As2Se3 in C2/m, Li on As's site, on the 4i site with 6 Se neighbours at a mean 2.68 Å by r2SCAN+rVV10 → net atomic charge of Li from Bader analysis, defect charge state 0 0.88 e, net atomic charge of Li from Bader analysis, defect charge state -2 0.88 e